Simulation summary

Compound  System  Functional  Remark  Result
a Ge vacancy near the interface of GeO2 on Ge(001)  2.1 Å into the Ge from interface 1, at a site bonded to 4 Ge  HISS  one site in one model; the defect moves or rebonds away from this site; includes a wider rearrangement of the stack; its rebonding leaves an atom further out short of a bond; not converged with the cell's size; the same calculation in HSE06 missed its lab check  effective correlation energy U (charge -3) -1.04 eV
gallium on the silicon site near the interface of SiO2 on polar-face GaN  2.0 Å into the amorphous SiO2 from interface 2, the N face, (000-1), of GaN against SiO2, at a site bonded to 1 N + 3 O  r²SCAN  one site in one model; involves a charge at which the stack's own anions bond to each other; the same calculation in HSE06 missed its lab check  effective correlation energy U (charge 0) 0.99 eV